First-principles data

r2SCAN+U gives Ca$_{3}$LaTaV$_{2}$WO$_{12}$ [P2$_{1}$] a density of 6.34 g/cm³ and an energy above competing phases of 33 meV/atom.
When Bi4Ti3O12 (Aea2) is measured, the density is 7.85 g/cm³ (orthorhombic). r2SCAN+rVV10 gives Bi4Ti3O12 [Aea2] a density of 8.09 g/cm³, an energy above competing phases of -26 meV/atom and a cohesive energy of 5.47 eV/atom.
r2SCAN+rVV10 gives Rb2PbCdBr4Cl2 [P21/c] a density of 4.47 g/cm³, an energy above competing phases of 21 meV/atom and a cohesive energy of 3.03 eV/atom.
DFT-r2SCAN gives Cs3CuSiTe3Se [Cm] a density of 4.33 g/cm³, an energy above competing phases of 33 meV/atom and a cohesive energy of 3.09 eV/atom.
As measured, BeCl2 (phase not stated) has a cohesive energy of 3.66 eV per atom (heats of formation). As measured, BeCl2 (α) has a density of 1.9 g/cm³. r2SCAN+rVV10 predicts that the beryllium chloride BeCl$_{2}$ [P$\bar{4}$m2] has a density of 2.28 g/cm³, an energy above competing phases of 29 meV/atom and a cohesive energy of 3.85 eV/atom.
DFT-r2SCAN gives K$_{3}$In$_{3}$Ge$_{12}$Si$_{8}$ [Pm$\bar{3}$n] a density of 4.15 g/cm³, an energy above competing phases of 20 meV/atom and a cohesive energy of 3.70 eV/atom.
r2SCAN+rVV10 predicts that In$_{4}$C$_{6}$Te$_{5}$ [P$\bar{3}$m1] has a density of 5.43 g/cm³, an energy above competing phases of 49 meV/atom, a cohesive energy of 4.83 eV/atom and a states at Fermi level of 0.21 per eV per atom.
In the lab, Pt2Si (α, ZrH2 type, I4/mmm) shows a density of 15.196 g/cm³ (at 34 at.% Si, X-ray density). DFT-r2SCAN predicts that the platinum silicide Pt$_{2}$Si [Fm$\bar{3}$m] has a density of 15.03 g/cm³, an energy above competing phases of 13 meV/atom, a cohesive energy of 6.08 eV/atom and a states at Fermi level of 0.66 per eV per atom.
DFT-r2SCAN predicts that BS [P2/m] has a density of 2.58 g/cm³, an energy above competing phases of 51 meV/atom and a cohesive energy of 5.00 eV/atom.
DFT-r2SCAN predicts that Heusler Rh$_{2}$MnSn has a density of 10.27 g/cm³, an energy above competing phases of -59 meV/atom and a states at Fermi level of 0.51 per eV per atom.
r2SCAN+U gives the copper beryllium cobalt oxide CuBeCoO$_{3}$ [R3m] a density of 5.64 g/cm³ and an energy above competing phases of 15 meV/atom.
DFT-r2SCAN predicts that the Ca-Y-Ni-Bi compound CaY$_{4}$Ni$_{2}$Bi [I4/mcm] has a density of 5.95 g/cm³, an energy above competing phases of 81 meV/atom, a cohesive energy of 4.22 eV/atom and a states at Fermi level of 0.74 per eV per atom.
DFT-r2SCAN gives the calcium yttrium scandium telluride CaY$_{3}$Sc$_{4}$Te$_{8}$ [R$\bar{3}$m] a density of 5.66 g/cm³, an energy above competing phases of 66 meV/atom, a cohesive energy of 4.47 eV/atom and a states at Fermi level of 0.68 per eV per atom.
DFT-r2SCAN gives the strontium rhodium boride Sr$_{2}$Rh$_{4}$B$_{3}$ [C2] a density of 7.07 g/cm³, a cohesive energy of 5.41 eV/atom and a states at Fermi level of 0.246 per eV per atom.
DFT-r2SCAN predicts that the iron palladium phosphide FePdP [Pnma] has a density of 8.50 g/cm³, an energy above competing phases of 61 meV/atom, a cohesive energy of 4.42 eV/atom and a states at Fermi level of 0.34 per eV per atom.
optB86b-vdW gives the titanium niobium tungsten oxide TiNb$_{2}$WO$_{8}$ [C2/m] a density of 6.64 g/cm³ and a states at Fermi level of 0.55 per eV per atom.